According to DFT (PBEsol), Sn2Sc2SeTe4 (Cm) has an electron band mass of 0.69 mₑ.
According to DFT (PBE), GaInO₃ (#8) has an electron band mass of 0.29 mₑ.
At the r²SCAN+D3(BJ) level, GeS₂Se₂Sn (#156) shows an electron band mass of 0.37 mₑ.
At the DFT (PBE) level, RuTeTi (#216) (+1.5% isotropic strain within the (111) plane) shows an electron band mass of 0.67 mₑ.
At the PBE+D3(BJ) level, BrCl₂Cs₃ (#187) shows an electron band mass of 0.39 mₑ.
According to DFT (PBEsol), marcasite FeS₂ (#58) has an electron band mass of 1.44 mₑ.
At the DFT (PBEsol) level, SSe₂TeZn₄ (#111) shows an electron band mass of 0.11 mₑ.
At the DFT (PBE) level, CdZn4SSe4 (Imm2) (+3.6% shear strain between [001] and [100]) shows an electron band mass of 0.10 mₑ.
According to r2SCAN meta-GGA, Mg₅O₆Zn (#157) (+3% (101̄0) biaxial strain, out-of-plane dimension fixed) has an electron band mass of 0.34 mₑ.
At the DFT (PBE) level, Al₂O₆SrZr (#155) shows an electron band mass of 1.44 mₑ.
According to PBEsol+D3(BJ), α-H₂NNa (+3% axial strain in the [001] direction) has an electron band mass of 0.40 mₑ.
According to rev-vdW-DF2, WMo3Te8 (Imm2) (+1.5% shear strain between [001] and [010]) (remark: doubtful: the k-points may have missed a band edge, or a crossing of bands) has an electron band mass of 0.48 mₑ.
At the PW91 level, defect chalcopyrite CdGa2Te4 (I-4) (+2% biaxial strain in the (100) plane, other dimensions held) shows an electron band mass of 0.11 mₑ.
According to DFT (PBEsol), spinel CdGa₂O₄ (#227) has an electron band mass of 0.19 mₑ.
At the DFT (PBEsol) level, CaHf₃O₉Sr₂ (#123) (at 4.5 GPa) shows an electron band mass of 0.46 mₑ.
According to WC, Hg2Mn3O8 (C2/m) has an electron band mass of 1.49 mₑ.
At the r2SCAN meta-GGA level, Ba₃HfO₉Zr₂ (#123) shows an electron band mass of 0.53 mₑ.
According to r2SCAN meta-GGA, ordered Si₀.₅Ge₀.₅O₂ (#14) (+0.75% isotropic strain within the (001) plane) has an electron band mass of 0.38 mₑ.
At the DFT-LDA level, Ta2O5 (C2/m) (-1.5% biaxial strain in the (001) plane) shows an electron band mass of 0.43 mₑ.
At the DFT (PBEsol) level, Al₃As₄Ga₅P₄ (#160) (+1% isotropic strain within the (101̄0) plane) shows an electron band mass of 0.09 mₑ.
At the DFT (PBE) level, Al₂B₃N₄P (#44) (sheared by +2.25% between the [001] and [100] axes) shows an electron band mass of 0.52 mₑ.
At the DFT (PBEsol) level, Li₈O₆Pb (#148) shows an electron band mass of 0.66 mₑ.
At the DFT (PBE) level, BePS₄Y₃ (#215) shows an electron band mass of 1.10 mₑ.
At the rev-vdW-DF2 level, HfS₄Sn (#156) shows an electron band mass of 0.56 mₑ.
According to DFT (PBE), Al₄BGaN₆ (#156) has an electron band mass of 0.32 mₑ.
According to r2SCAN meta-GGA, Al₂O₆PbTi (#121) (remark: doubtful) has an electron band mass of 1.53 mₑ.
According to PBE+D3(BJ), CdAl2Te4 (I-4) (at 4 GPa) has an electron band mass of 0.27 mₑ.
In the lab, CdF2 (Fm-3m) at ambient pressure shows an electron mass of 0.4 m_e. At the PBE+D3 level, fluorite CdF₂ (#225) (at 12 GPa) shows an electron band mass of 0.38 mₑ.
At the MS2 level, ordered Hf₀.₇₅Zr₀.₂₅O₂ (#115) (+2.4% (001) biaxial strain, out-of-plane dimension fixed) shows an electron band mass of 0.92 mₑ.
At the DFT-LDA level, Hf₂O₈SiSn (#119) (-3% isotropic strain within the (001) plane) shows an electron band mass of 0.60 mₑ.
According to DFT (PBE), Cu₂GaInO₄ (#164) has an electron band mass of 0.45 mₑ.
At the r2SCAN meta-GGA level, Hf2ZrGeO8 (Cmmm) shows an electron band mass of 0.74 mₑ.